Calculated properties

According to GGA-PBEsol, Al2BAs3 (P3m1) has a lowest optical-branch frequency at the BZ center (negative for an imaginary mode) of 61.39 cm^-1, an average lattice thermal conductivity at 300 K of 30.07 W/m-K, a 300 K lattice thermal conductivity (LTC) transverse to the c axis of 31.90 W/m-K, a lattice contribution to the c-axis thermal conductivity at 300 K of 26.39 W/m-K and a mean κ_lat of the monoisotopic crystal at T = 300 K of 30.24 W/m-K.
At the r²SCAN level, α-tantalum hemicarbide ([11-20]–[1-100] shear strain: +1.2%) shows a lowest optical-branch frequency at the BZ center (negative for an imaginary mode) of 121.7 cm^-1.